Simulation summary

transition-state theory on rev-vdW-DF2//r²SCAN+rVV10 gives the reaction C5H9O2* + H2O → tBuCOOH + OH* at a full inhibitor layer of pivalic acid (bound by tBuCOOH + OH* → C5H9O2* + H2O; 3.3 per nm²) on amorphous HfO2 with 6.7×10¹⁴ OH/cm² (lateral cell area 1.19 nm², under 10 Pa of gas) (remark: r2SCAN+rVV10 missed its lab check on layers' densities and losses; a higher saddle may lie on the way; includes a rearrangement of the surface; one patch of a glass that a learned potential made) an activation energy for reaction out of the adsorbed state from the Arrhenius equation at 250 °C of 0.87 eV and a log10 of the forward rate constant from the adsorbed state (s⁻¹) at 250 °C of 4.1.

rev-vdW-DF2//r²SCAN+rVV10 gives the reaction InMe3 → InMe2* + Me* (InMe3 = trimethylindium) at a full inhibitor layer of aniline (bound by aniline → C6H6N* + ½ H2; 4.5 per nm²), less one molecule per cell, on bare TiN(100) (1.78 nm² cell) (remark: not checked against measurements) a ΔE_rxn (separated reactants → adsorbed products) of 0.03 eV.